Calculations on N on C's site next to O on C's site in 4H-SiC (P63mc) (on the hexagonal site of C and the quasi-cubic site of C, net spin 1 μB at charge 0 and 0 μB at charge -1, in a metastable form at charge 0) with DFT-HSE06 (remark: one charge is never the lowest (negative U); it has rearranged away from the named sites; such values missed their lab check) yield a Franck–Condon energy EFC in final charge state 0, from the ground-state geometry of initial charge state -1 of 0.73 eV.
With DFT-HSE06, we obtain for barium incorporated on the zirconium sublattice (Ba_Zr) in monoclinic zirconia (P21/c) (net magnetization 1 μB (q = -1), 0 μB (q = -2)) (remark: one charge is never the lowest (negative U); such values missed their lab check) a Franck–Condon energy EFC in final charge state -1, from the ground-state geometry of initial charge state -2 of 1.23 eV, a Huang–Rhys factor on the q = -1 potential energy surface, starting from the q = -2 structure of 41, an effective mode energy in charge state -1, one-dimensional -1/-2 configuration coordinate of 25 meV, a Franck–Condon energy EFC in final charge state -2, from the ground-state geometry of initial charge state -1 of 1.62 eV, a Huang–Rhys factor on the q = -2 potential energy surface, starting from the q = -1 structure of 55 and an effective mode energy in charge state -2, one-dimensional -1/-2 configuration coordinate of 26 meV.